Calculated properties

[GGA-PBEsol] boron incorporated interstitially at a Σ = 5 symmetric tilt boundary ((310) boundary plane, [001] rotation axis) in RuAl with the CsCl structure, solute coverage 1.18 atoms/nm² (remark: not checked against measurements): segregation energy from the same sort of site in bulk RuAl (negative if bound) at the most stable site = -1.39 eV